Calculated properties

| compound | symmetry | system | functional | remark | result |
|---|---|---|---|---|---|
| ordered Ga0.125Al0.875N | Cm | Re dopant on an Al site, chemically ordered alloy, 4b site, 4 N neighbors, mean bond length 1.89 Å | r²SCAN with HSE06 band edges | spin-orbit coupling matters here, and is left out; less sure for a partly filled d or f shell; the host's gap may be too narrow | (+/2+) double donor level above the valence band 2.42 eV; (+/2+) double donor level below the conduction band 2.81 eV; (0/+) donor level above the valence band 3.26 eV; (0/+) donor level below the conduction band 1.97 eV; (-/0) acceptor level above the valence band 4.44 eV; (-/0) acceptor level below the conduction band 0.79 eV |
| zinc sulfide | F-43m | shear plane (111), shear direction [11-2], remaining stresses zero | r²SCAN | this method missed its lab check; another distortion may set in much earlier | ideal shear strength (ISS) taken as the first peak in true stress 6.09 GPa; theoretical strength as a fraction of the shear modulus (τth/μ) 0.226 |
| gaseous ScH(tBu)2 | - | name: bis(tert-butyl)hydridoscandium | binary-encounter-Bethe (BEB) theory on Hartree-Fock orbitals with an ωB97M-V threshold | not checked against measurements | k_ion (Maxwellian electrons, kBT = 2 eV) 1.2e-15 m³/s; k_ion (Maxwellian electrons, kBT = 3 eV) 7.1e-15 m³/s; k_ion (Maxwellian electrons, kBT = 5 eV) 3.9e-14 m³/s; k_ion (Maxwellian electrons, kBT = 10 eV) 1.9e-13 m³/s |
| In-Zn-O in the amorphous phase (In:Zn at. ratio 2:1) | - | O atom (of a hydroxyl; neighbours Zn at 2.10 Å (which has 4 O), In at 2.15 Å (5 O), In at 2.23 Å (5 O); H at 1.016 and 2.27 Å; 1.02 Å from the defect) at two interstitial H from a split H2 (charge 0; as one H on metal and a hydroxyl; the metals nearest to either H are Zn at 1.8 Å, In at 2.0 Å, Zn at 2.5 Å, In at 2.6 Å and In at 2.6 Å) | r²SCAN | not checked against measurements; a learned potential made the glass; with the core hole its sign may differ | O 1s binding energy shift in the initial-state approximation, relative to the O mean in the pristine film 1.57 eV; O 1s binding energy shift in the initial-state approximation, relative to the same atom without the defect 1.46 eV |
| rutile titanium dioxide | P42/mnm | vanadium dopant on a Ti site, total spin moment of 1 μB in the 0 charge state and 2 μB in the -1 charge state | DD-r²SCAN | depends on the cell's size; such barriers missed their lab check, and real ones can be far lower | electron capture barrier from Marcus theory (initial charge state 0) 0.01 eV |
| α-cristobalite SiO2(101) with 4.9 single silanols per nm² | - | C atom (in C2H3Cl2HfO2; bonded to 3 H and C) of the adsorbed product of the step O-HfCl3* + AcOH → O-HfCl2(OAc)* + HCl (earlier: HfCl4 binds at O-H and loses Cl as HCl), coverage 0.61 per nm² | r²SCAN on r²SCAN+rVV10 geometries | the product may have lower forms | ground-state partial charge on C from Bader analysis 0.03 e; Bader charge of C with the core hole (hole charge included) -1.11 e; change in adsorbate Bader electron population from the ground state to the core-hole state (overestimates electron transfer) 0.08 |
| Al2O3 on In0.5Ga0.5As(110) | - | As atom (bonded to 1 Si at 2.42 Å, 1 Ga at 2.48 Å and 1 In at 2.67 Å; bonded to the added Si; 0.5 Å into the In0.5Ga0.5As from the interface) at a Ga dangling bond (backed by three As) with Si in place of the Ga (charge +1; spin moment 1 μB; 1.0 Å into the In0.5Ga0.5As from the interface) in a stack | r²SCAN ΔSCF on HSE06 geometries | atoms' shifts narrowly missed their lab check; one small model of the interface; the alloy is an ordered stand-in; the mean of any spin-split line | ΔEB(As 3d) relative to the same atom in the defect-free system 0.60 eV |
| InN (000-1) surface, 2×2, In adatoms, otherwise adsorbate-free | - | reaction Ga(C2H5)3(g) → Ga(C2H5)2* + C2H5* (dissociative adsorption; Ga(C2H5)2 goes to the N rest atom and C2H5 to the In adatom) at an adatom and the nearest rest atom (bare In and bare N), A = 1.30 nm² per surface cell | rev-vdW-DF2//r²SCAN+rVV10 | not checked against measurements | E_ads of the unreacted molecule (negative = bound) -2.00 eV; reaction energy ΔE, separated reactants → product -2.99 eV |
| In-Ga-O in the amorphous phase (In:Ga at. ratio 1:5) | - | O atom (bonded to 2 In and 1 Ga; 2.76 Å from the defect) at an O vacancy holding one H (charge -1; as H on metal; the missing O was bonded to 3 Ga; nearest metals Ga at 1.7 Å, Ga at 1.8 Å, Ga at 2.2 Å, In at 3.2 Å and Ga at 3.4 Å) | r²SCAN | not checked against measurements; a learned potential made the glass; metals trap two of the electrons, and in HSE06 such forms are almost never as stable as charge +1; without the cell's charged background, about 0.2 eV higher per unit of positive charge; with the core hole its sign may differ | O 1s binding energy shift in the initial-state approximation, relative to the O mean in the pristine film -0.33 eV; O 1s binding energy shift in the initial-state approximation, relative to the same atom without the defect 0.21 eV |
| beta-gallium oxide | - | Ca dopant on a Ga site next to a Zr dopant on a Ga site, global-minimum configuration found for each charge state | HSEsol | the supercell may bias an open shell's anisotropy; not checked against measurements | sensitivity of the defect formation energy to biaxial tensile strain in the (001) plane, charge state +1, electron chemical potential at the VBM -316 meV/%; strain coefficient of the formation energy for uniaxial stress along [100], tension positive, charge state q = +1, EF = VBM -56 meV/% |
| elementary step *NH3 → *NH2 + *H on Ru(0001) in the presence of 1.9 adsorbed MeCp per nm² | - | in-plane cell area 1.59 nm² | optB88-vdW//rev-vdW-DF2 | not checked against measurements | reaction energy with each species adsorbed separately -0.31 eV |
| h-boron nitride | - | B-on-N antisite defect next to a Mg dopant on a B site, at the measured lattice, charge 0, spin 1/2, about C1 symmetry, nucleus: N with 3 B at 1.42 to 1.47 Å, 2.72 Å from the atom with the most spin | PBEsol on HSE06 geometries | - | a_iso(¹⁴N) 0.23 MHz; ¹⁴N dipolar HFCC A_dip (A∥ = A_iso + 2A_dip) 1.87 MHz; e²Qq/h (¹⁴N) 0.70 MHz; net spin within the atom's Voronoi cell 0.035 electrons |
| RuO4 adsorption on Si0.5Ge0.5(100), each dimer OH-terminated at Si and H-terminated at Ge, in an alternating (zigzag) arrangement along the row | - | molecular adsorption, coverage 0.82 nm⁻² | HSE06-D3//r²SCAN+rVV10 | not checked against measurements; one random arrangement of the alloy; at best metastable, as a reacted form is lower in r2SCAN+rVV10; a bond of the surface opens | electronic adsorption energy ΔE_ads, exothermic negative -3.06 eV |
| bare (10-10) face of beta-Si3N4 | - | surface Si atom (bonded to 3 N, and to F of the adsorbate; 0.4 Å above the adsorbate-free surface's top heavy atom; one of 2 alike) beside reacted WF6 (split into F4W (on N) and 2 × F (on Si)), areal coverage of 0.76 per square nanometer | r²SCAN+rVV10 | other products may be lower | distance from Si to its nearest bonded N neighbour 1.67 Å; longest Si-N bond distance 1.75 Å; Si–F(ads) bond length 1.58 Å |
| the reaction NbCl5* → NbCl4* + Cl* on Si-terminated NbSi2(10-12) precovered with 16.9 Nb per nm² | - | 1.53 nm² cell | RPBE//rev-vdW-DF2 | the surface itself rearranges; counts from the reactant's rearranged layer; the top may be too high, as its layer is in a higher form than the reactant's; the layer is metastable; only an estimate, as no saddle converged; the clean surface's value is doubtful | coverage-induced shift of the transition-state energy from its clean-surface value, both relative to the gas phase -4.06 eV |
| P6₃mc phase of GaN with 1.39% of its nitrogen atoms replaced by bismuth (6.1×10²⁰ cm⁻³) | - | neutral dopants in a periodic supercell, undoped r2SCAN lattice parameters | r²SCAN | not checked against measurements | mean Δa/a0 (free cell) 0.532 %; relative change in lattice parameter c on relaxing the cell 0.569 %; lattice strain perpendicular to the c axis upon cell relaxation 0.514 %; Δa/a per unit doping concentration 8.72 Å³; calculated energy gap change attributable purely to doping-induced lattice strain -0.109 eV |
| Re at the bcc W Σ9 (114)[1-10] symmetric tilt GB | - | solute swapped for a W atom 2.0 Å from the plane of the boundary, one per 0.85 nm² of boundary area | r²SCAN | this method missed its lab check | segregation energy relative to a substitutional site in bulk W (negative = favorable segregation) -0.42 eV |
| monoclinic HfO2(001) slab confined between the (001) faces of two Ti3AlC electrodes | - | O atom (bonded to 2 Hf at 1.97 to 2.04 Å and 1 La at 2.41 Å; bonded to the added La; 2.7 Å into the monoclinic HfO2(001) from the electrode's outer plane) at La on Ti's site (0.5 Å outside the electrode's outer plane) in a stack | PBEsol ΔSCF on r²SCAN geometries | atoms' shifts narrowly missed their lab check; one small model of the interface; atoms move off their sites; the stack's own moments are left out; the oxide's binding energies are probably too high | O 1s core-electron binding energy (CEBE) from the Fermi level, with one-line calibration to experiment 530.86 eV |
| GaF3(01-12) with a single GaF3 unit added | - | reaction Ga* + F* + Ga(NMe2)3(g) → Ga(NMe2)* + GaF(NMe2)2(g) at the added Ga atom (originally bonded to 6 F), surface area of 2.01 nm² per cell | HSE06-D3(BJ)//r²SCAN+rVV10 | not checked against measurements; a state may be metastable | reaction energy of ligand uptake -1.07 eV |
| acid hydrolysis of the Si–Si bond in the silicon cluster model Si(SiH3)2F-SiH3 by H3O⁺ in aqueous solution | - | 3 extra explicit H2O, [etchant] = 1 M, second alternative to the lowest path found, associative | LC-ωPBE-D3(BJ)/SMD//B3LYP-D4 | this method missed its lab check; probably too high, as the hydronium must stay beside the bond | Gibbs energy of activation at 25 °C taken as the largest increase from the reactants or any preceding minimum 183.9 kJ/mol |
| Ge(110) surface with its remaining dangling bonds terminated by H | - | reaction PCl3(g) → PCl2* + Cl* (dissociative adsorption) at two bonded surface atoms (bare Ge and bare Ge), A = 1.36 nm² per surface cell | r²SCAN+rVV10 | not checked against measurements | E_ads of the unreacted molecule (negative = bound) -0.59 eV; reaction energy ΔE, separated reactants → product -2.28 eV |
| GaN (000-1) face covered with adsorbed hydrogen | - | reaction InCH3(g) + H* → InH(CH3)* (insertion in a surface bond) at a surface N atom, θ_H = 0.75 ML, cell area 1.05 nm² | HSE06-D3(BJ)//r²SCAN+rVV10 | not checked against measurements | activation energy from the adsorbed state 1.68 eV; transition-state energy relative to the separated reactants 0.31 eV; activation energy for the back reaction 1.30 eV |
| rutile germanium dioxide | P42/mnm | Y dopant on a Ge site, charge +1, spin 1, about C2v symmetry, nucleus: O with 2 Ge at 1.82 Å and 1 Y at 2.11 Å, 2.88 Å from the atom with the most spin, mean of 2 alike | r²SCAN on HSE06 geometries | - | net spin within the atom's Voronoi cell 0.027 electrons |
| aqueous oxidation of the Si-H bond of Si-H on the dimer of a nine-atom cage cut from Si(100) and capped with H (a cluster model of silicon) by peracetic acid with HF | - | one-step oxidation by 1 molar preassociated etchant with 3 added explicit waters | ωB97M-V/SMD//B3LYP-D4 | this method missed its lab check | ΔEel(separated reactants → reactant complex) -30.3 kJ/mol; electronic energy of the transition state relative to the separated reactants (Si-O forms, H-O forms, Si-H breaks, O-O breaks and 4 H transfers) 85.4 kJ/mol; electronic energy of the exit-channel complex relative to the separated-reactant asymptote -450.4 kJ/mol |
| N on O's site in amorphous InGaZnO4 | - | at an O site originally bonded to Ga at 1.88 Å, Ga at 1.96 Å, Zn at 2.08 Å, In at 2.28 Å | HISS | a learned potential made the glass; not checked against measurements, and a related check on crystals missed; a single hole may be bound too weakly; one site in one model; includes a lasting rearrangement of the glass | (0/+) donor level below the conduction band 0.81 eV; (0/+) donor level above the valence band 2.75 eV |
| a Si dangling bond (backed by three Si) near the interface of HfSiO4 on Si(001) | - | 0.6 Å into the Si from interface 1, the upper (001) face of Si against HfSiO4, total charge 0, reaction: Si• + H2S → Si-SH + H | r²SCAN+rVV10 | one path at one site in one model; a route with other bond changes is lower; the released atom ends up bonded, not free; an end point may not be fully relaxed; more than one step, with one saddle converged; not checked against measurements | ΔETS vs. DB⁰ + H2S(g) 0.59 eV |
| inward diffusion of B at γ-TiAl(110) terminated by Al | - | indices of the four-atom cell, 1.5 B atoms/nm², from its most stable site on the surface to that up to 2.15 Å deep | r²SCAN+rVV10 + harmonic transition-state theory on rescaled rev-vdW-DF2 geometries and vibrations | not checked against measurements; the slab may have a lower magnetic state | log₁₀[k(200 °C)/s⁻¹] -0.1; log₁₀[k(300 °C)/s⁻¹] 2.2; log₁₀[k(400 °C)/s⁻¹] 3.8 |
| reaction Si2Cl6* → 2 SiCl3* on Co/Si-terminated CoSi(100) precovered with 13.7 Si per nm² | - | in-plane cell area 1.17 nm² | harmonic transition-state theory on RPBE//rev-vdW-DF2 | the barrier may be too low, as DFT didn't follow the whole path; DFT didn't follow the whole path; may be too fast, as any rise to the separated fragments isn't counted; the reactant is unbound in this method, so this means little | 200 °C forward rate constant, log10(k/s⁻¹) 5.1; 300 °C forward rate constant, log10(k/s⁻¹) 6.4; 400 °C forward rate constant, log10(k/s⁻¹) 7.3 |
| a Si dangling bond (backed by three O) with added CH3 near the interface of SiO2 on Si0.75Ge0.25(110) strained to Si | - | 4.3 Å into the amorphous SiO2 from interface 2 | r²SCAN | one site in one model; the site was built around H, so may be tight; a lower structure may be missing; not checked against measurements | passivation reaction energy (negative if exothermic) exchanging atoms with graphite and H2 molecules (Fermi level at mid-gap of Si0.75Ge0.25) -2.83 eV; reaction energy for defect + CH4 → passivated defect + 1/2 H2 (negative if exothermic), Fermi level at midgap of Si0.75Ge0.25 -1.59 eV |
| In-Zn-O in the amorphous phase (In:Zn at. ratio 5:1) | - | Zn atom (bonded to 4 O; 2.39 Å from the defect) (the lower in coupling of 2 such) at interstitial H (charge -1; as a hydroxyl; nearest metals Zn at 2.4 Å, Zn at 2.4 Å, Zn at 2.5 Å, In at 2.5 Å and In at 3.1 Å) | r²SCAN | such values missed their lab check; a learned potential made the glass; metals trap two of the electrons, and in HSE06 such forms are almost never as stable as charge +1; includes a lasting rearrangement of the glass | ⁶⁷Zn quadrupole coupling constant (C_Q) -18.1 MHz; electric field gradient asymmetry parameter 0.48 |
| gaseous ZnCpEt | - | name: (cyclopentadienyl)(ethyl)zinc | G0W0@ωB97X-D3(BJ)//ωB97X-D3(BJ) | not checked against measurements | binding energy of occupied level 8, counted from the highest, with levels of like energy grouped 14.7 eV; binding energy of occupied level 9, counted from the highest, with levels of like energy grouped 16.0 eV; binding energy of occupied level 10, counted from the highest, with levels of like energy grouped 16.3 eV; binding energy of occupied level 11, counted from the highest, with levels of like energy grouped 17.7 eV; binding energy of occupied level 12, counted from the highest, with levels of like energy grouped 18.0 eV; binding energy of occupied level 13, counted from the highest, with levels of like energy grouped 19.7 eV |
| single interstitial Ca atom in a-Al3O3N | - | charge state +2, ground-state site in each structural model, averaged over models | r²SCAN | this method missed its lab check; a learned potential made the glass | nearest-neighbour distance from Ca 2.25 Å |